Formula, Space group, Case, lab value, Method, Remark, Result
Ru₆FeSb, P4/mmm, -, -, DFT-LDA, -, density of states within about 0.2 eV of the Fermi energy 1.097 states/eV per atom
BiSn₃, I4̄2d, -, -, AM05, -, calculated energy gap 0.0 eV
Ga₂Cu₄N, I4₁/amd, -, -, r2SCAN meta-GGA, -, density ρ 7.584 g/cm^3; average nearest-neighbour interatomic distance 2.226 angstrom; length of lattice vector a 3.689 angstrom; lattice parameter c 26.23 angstrom; mean first-shell distance ⟨R⟩ for the Cu site 2.077 angstrom
downeyite (SeO₂), -, -, -, DFT-LDA, -, calculated minimum vertical band gap 3.916 eV
In₃Ni₄MgCa₂, P4̄m2, -, -, r2SCAN meta-GGA, -, density ρ 5.736 g/cm^3; average nearest-neighbour interatomic distance 2.664 angstrom; length of lattice vector a 4.455 angstrom; lattice parameter c 9.971 angstrom; mean first-shell distance ⟨R⟩ for the In site 2.541 angstrom
InNi₄Pt, P6̄m2, -, -, r2SCAN meta-GGA, -, density of states within about 0.2 eV of the Fermi energy 1.145 states/eV per atom; spin polarization around the Fermi energy -52.59 %; largest on-site spin moment 0.506 Bohr magnetons
Al₆PtCu₃Ru₂, P4/mmm, -, -, r2SCAN meta-GGA, -, density of states within about 0.4 eV of the Fermi energy 0.261 states/eV per atom; GH 76.36 GPa; isotropic Young's modulus in the Voigt–Reuss–Hill (VRH) scheme 199.2 GPa; second-order elastic constant C11 239.4 GPa; second-order elastic constant C12 127.7 GPa; second-order elastic constant C13 144.0 GPa
V₂WC, Cmcm, +3% uniaxial deformation along [100], -, OFR2, -, calculated energy gap 0.0 eV
WMoNb₂Se₈, Pm, "(001) biaxial strain, ε = -1%", -, GFN1-xTB (tight binding), doubtful: it relaxed to a cell whose proportions differ from the given one's by over 8%, calculated energy gap 0.0 eV
KPN₂, Fd3̄m, -, -, DFT (PBEsol), -, bulk modulus B 175 GPa
BaLaNO, R3m, -, -, HSE06 hybrid DFT, -, calculated minimum vertical band gap 1.942 eV
AlCu₆Ti₅, Immm, "(010) plane strained biaxially by +1.6%, remaining dimensions unchanged", -, r2SCAN meta-GGA, -, average nearest-neighbour interatomic distance 2.585 angstrom; smallest first-neighbour distance of titanium 2.595 angstrom; longest Ti–neighbour distance in the first coordination sphere 3.228 angstrom
Pt₃OsY₂Si₄, P4̄m2, "(001) biaxial strain, ε = -1.2%", -, HSE06 hybrid DFT, -, density of states within about 0.2 eV of the Fermi energy 0.248 states/eV per atom; strain-induced change in total energy 4.266 meV atom⁻¹; mean biaxial stress (tension positive) -3.389 GPa
Al₂In₃P₃Sb₂, Imm2, -1% uniaxial deformation along [100], -, MACE-MPA-0 (machine-learned potential), -, volume 27 Å^3/atom
SnAuBa, Pmmm, -, -, PET-OMat-S (machine-learned potential), -, lowest optical phonon frequency at Γ (imaginary shown as negative) 28.20 cm⁻¹
Sn₂HgZnCu₄Se₆Te₂, Cm, -3% uniaxial deformation along [010], -, r2SCAN meta-GGA, -, length of lattice vector a 11.90 angstrom; b-axis lattice constant 8.042 angstrom; lattice parameter c 8.345 angstrom; density ρ 6.181 g/cm^3; average nearest-neighbour interatomic distance 2.472 angstrom; smallest first-neighbour distance of tin 2.569 angstrom
SnHgCuAgTe₄, I4̄, -, -, DFT (PBEsol), -, ΔEf -0.1 eV/atom
Ni7Cu2, P-31m, -, -, DFT (PBEsol), -, second-order elastic constant C13 125.2 GPa; second-order elastic constant C33 394.9 GPa; second-order elastic constant C44 77.95 GPa; largest on-site spin moment 0.563 Bohr magnetons; Poisson's ratio (Hill) 0.310; polycrystalline longitudinal sound velocity 6.017 km s⁻¹
Zn₅PbS₄Te₂, R3, -, -, DFT (PBEsol), -, energy at which optical absorption first reaches 10 per micrometre 2.590 eV; reflectance at 589 nm 28.13 %; RI at 589 nm 3.253; k (589 nm) 0.130; RI at 193 nm 1.699; k (193 nm) 2.200
Ag₂LiRbTe₂, P3̄m1, -, -, r²SCAN+rVV10, -, calculated energy gap 1.0 eV
SrAg6Si2, P4/mmm, -, -, HSE06 hybrid DFT, -, density of states within about 0.2 eV of the Fermi energy 0.252 states/eV per atom; isotropic Young's modulus in the Voigt–Reuss–Hill (VRH) scheme 92.00 GPa; second-order elastic constant C11 127.9 GPa; second-order elastic constant C12 39.17 GPa; second-order elastic constant C13 65.15 GPa; second-order elastic constant C44 47.14 GPa
SnS, P4/nmm, "input structure: Cmce, No. 64", -, DFT (PBEsol), doubtful: it includes the strain energy of another functional's geometry, energy relative to the P4/nmm phase -0.84 meV atom⁻¹
In₄NaI₅, R3̄m, -, -, r2SCAN meta-GGA, -, Debye temperature derived from elastic moduli 113.3 K
GeSe₃, P2₁/m, "(001) plane strained biaxially by +1.6%, remaining dimensions unchanged", "GeSe3 (amorphous): optical gap 2.12 eV (film, evaporated, annealed at 250 C, Tauc plot)", HSE06 hybrid DFT, -, calculated energy gap 0.3 eV